Simulation summary

1. diamond-cubic Ge (space group Fd-3m), Ag on Ge's site: r2SCAN minimum Ag–Ge interatomic distance in charge state +1 2.46 angstrom, off-center distance of the Ag dopant, charge state +1 0.07 angstrom, minimum Ag–Ge interatomic distance in charge state 0 2.44 angstrom, off-center distance of the Ag dopant, charge state 0 0.03 angstrom, minimum Ag–Ge interatomic distance in charge state -1 2.41 angstrom, off-center distance of the Ag dopant, charge state -1 0.04 angstrom